Calculated properties

At the hybrid DFT (HSE06) level, C10H12N6O4S2 (space group P-1) shows a calculated E_g^dir of 4.44 eV and a bandgap calculated with spin–orbit coupling (SOC) of 4.43 eV. According to r²SCAN+rVV10, tetragonal AgBaCuSb2 (space group P4/nmm, No. 129) has a R(450 nm) of 44 %, a R(550 nm) of 37 %, a R(633 nm) of 35 % and a R(650 nm) of 34 %.